First-principles data

At the PBEsol level, the band of the bend of CH bonded to two C (the 4th highest in wavenumber of 8 such; 2 modes per cell) at the reacting site after the step O-H* + SiPh(OMe)3 → O-SiPh(OMe)2* + MeOH on α-cristobalite SiO2(101) with 4.9 single silanols per nm² (1.6 nm² cell) (remark: not checked against measurements; another conformer than in r2SCAN+rVV10; the product may have lower forms; rough, from few k-points) shows an IR intensity per cell summed over both in-plane directions of 0.9 km/mol.